Computed values

When CdMgS2 [P3m1] is calculated with r2SCAN+rVV10, the calculated minimum direct energy gap is 2.469 eV.

When FeNiO2 [P4/mmm] (under biaxial strain of -0.75% in the (001) plane) is calculated with MACE-MPA-0 (machine-learned potential), the atomic volume is 10.2 Å3/atom.

We ran PBE+D3(BJ) on CdI2-type hafnium diselenide (under biaxial strain of -0.5% in the (0001) plane) and found that its min. optical phonon freq. at Γ (imag. as negative) is 93.98 cm^-1.

When silver gallium telluride [Ama2] is calculated with GGA-PBEsol, the crystal density is 5.982 g/cm³, the avg. NN distance rNN is 2.641 Å, the lattice parameter a is 8.849 Å, the cell length b is 8.816 Å and the length of lattice vector c is 12.32 Å. In experiments on AgGaTe2 (chalcopyrite, I-42d), the density is 6.08 g/cm³ (298 K).